Calculations on a film of face-centered cubic Al(100) on orthorhombic Ba5Sb4(001), fit 2 with r2SCAN+rVV10 yield a minimum distance across the interface d_min of 2.67 Å and an interface dipole Δ of 1.96 eV.
With r2SCAN+rVV10 with HSE06 band edges, we obtain for TiO2(112) (I41/amd) covered by cubic AlP(100) a valence-band edge of AlP above that of TiO2 of 2.43 eV and a conduction-band edge of AlP above that of TiO2 of 1.10 eV.
Calculations on Pnma SrHfO3(101) on Fd-3m Ge(100), fit 3 with r2SCAN+rVV10 yield an interface separation energy of 1.02 J m⁻², a minimum distance across the interface d_min of 1.91 Å and an interface dipole Δ of -1.62 eV.
With r2SCAN+rVV10 with HSE06 band edges, we obtain for F-43m CdTe(111)B on Ibam SiS2(100) a valence-band edge of CdTe above that of SiS2 of 2.12 eV and a conduction-band edge of CdTe above that of SiS2 of -0.469 eV.
With r2SCAN+rVV10, we obtain for a film of AlB2-type YbSi2(10-11) on trigonal MgI2(0001), fit 2 a minimum distance across the interface d_min of 3.69 Å and an interface dipole Δ of 0.441 eV.
Calculations on a film of cubic PdCu3(111) on antifluorite Na2Te(111) with r2SCAN+rVV10 (remark: this method failed a lab check: work of separation) yield an interface separation energy of 0.885 J m⁻².
With r2SCAN with HSE06 band edges, we obtain for the a-HfO2–Cu interface (remark: a learned potential made the glass; doubtful) a hole injection barrier of 3.82 eV.
Calculations on W/SiGe(110) with DFT (r2SCAN) yield a specific interfacial energy of 1.55 J m⁻².
With r2SCAN+rVV10 with HSE06 band edges, we obtain for monolayer WS2 on Cd(0001) (remark: this method failed a lab check: a barrier's change between two contacts, against spectra) an electron injection barrier of 0.307 eV and a hole injection barrier of 1.76 eV.
With DFT (r2SCAN), we obtain for a Hf6CoGeSb(10-10) slab (P-6, No. 174) (treated as non-magnetic) an E_surf of 1.8 J m⁻².
Calculations on orthorhombic CdP2(110) covered by tetragonal ZnGeP2(110), fit 3 with r2SCAN+rVV10 with HSE06 band edges yield a valence-band edge of ZnGeP2 above that of CdP2 of 0.569 eV and a conduction-band edge of ZnGeP2 above that of CdP2 of 0.319 eV.
Calculations on a MgCu2-type NdPt2(100)/orthorhombic SrSnO3(010) stack with r2SCAN+rVV10 with HSE06 band edges (remark: this method failed a lab check: a barrier's change between two metals on one substrate; 4f levels left out) yield an electron injection barrier of -0.0173 eV and a hole injection barrier of 3.59 eV.
Calculations on a film of tetragonal CdSnP2(110) on mullite-type Bi2Al4O9(100) with r2SCAN+rVV10 yield an interface separation energy of 0.757 J m⁻², a minimum distance across the interface d_min of 1.62 Å and an interface dipole Δ of 1.42 eV.
With r2SCAN+rVV10 with HSE06 band edges, we obtain for Fm-3m Au(100) on F-43m GaSb(100), fit 4 (remark: this method failed a lab check: a barrier's change between two metals on one substrate) an electron injection barrier of 0.644 eV and a hole injection barrier of -0.0297 eV. Measurements on Au on GaSb find a Schottky barrier for electrons of 0.61 eV (300 K, n-type, highest reported value) and a Schottky barrier for holes of 0.1 eV (excess group-V element expected at interface).
Calculations on the Ni(111)–ZrO2-terminated BaZrO3(001) (cubic perovskite structure) interface with r2SCAN+rVV10 with HSE06 band edges yield an electron injection barrier of 1.75 eV.
Calculations on a film of cubic BaSe(100) on cubic GaSb(110) with r2SCAN+rVV10 yield an interface separation energy of 0.305 J m⁻², a minimum distance across the interface d_min of 2.50 Å and an interface dipole Δ of -1.15 eV.
Calculations on a film of hexagonal Nb2AlC(0001) on rhombohedral CaSnF6(01-12) with r2SCAN+rVV10 yield a minimum distance across the interface d_min of 2.02 Å and an interface dipole Δ of 0.789 eV.
Calculations on 1L-Sb2Te3 in contact with NiAl(110) with r2SCAN+rVV10 (remark: the sheet didn't stay whole) yield an energy per unit area to separate the interface into unrelaxed slabs of 1.59 J m⁻², an interfacial spacing of 2.39 Å, a WF of the contact of 4.88 eV and a vacuum level change (sheet-covered minus bare surface) of -0.408 eV.
Calculations on Pm-3m TiRu(111) on P-3m1 Ho2O2Se(0001) with r2SCAN+rVV10 yield a minimum distance across the interface d_min of 2.15 Å and an interface dipole Δ of 1.09 eV.
With r2SCAN+rVV10 with HSE06 band edges, we obtain for cubic CuI(110) covered by cubic CdS(110) a valence-band edge of CdS above that of CuI of -1.18 eV and a conduction-band edge of CdS above that of CuI of -1.62 eV.
Calculations on a 3C-Ag(100)/rhombohedral Al2O3(0001) stack, fit 4 with r2SCAN+rVV10 with HSE06 band edges (remark: this method failed a lab check: a barrier's change between two metals on one substrate) yield an electron injection barrier of 5.09 eV and a hole injection barrier of 3.11 eV. Measurements on Ag on Al2O3 find a Schottky barrier for electrons of 2.71 eV (film, 77 K, 2.5 nm thermally grown AlOx tunnel barrier, Fowler-Nordheim tunnelling onset).
With HSE06 + spin-orbit coupling, we obtain for the GaSb0.875As0.125/AlAs heterojunction (substrate: In0.4375Ga0.5625As(110)) a conduction-band edge of AlAs above that of GaSb0.875As0.125 of 0.0846 eV, a valence-band edge of GaSb0.875As0.125 above that of AlAs of 1.38 eV, a calculated band gap Eg of GaSb0.875As0.125 of 0.387 eV and a calculated band gap Eg of AlAs of 1.85 eV.
Calculations on the (112) surface of NaCuTa2O6 (P42/nmc) with DFT (r2SCAN) (remark: perhaps lowered by a distortion) yield an E_surf of 1.4 J m⁻².
Calculations on a film of Mn5Si3-type Ti5Si3(10-10) on cubic In2O3(110) with r2SCAN+rVV10 yield a minimum distance across the interface d_min of 1.94 Å and an interface dipole Δ of -0.0584 eV.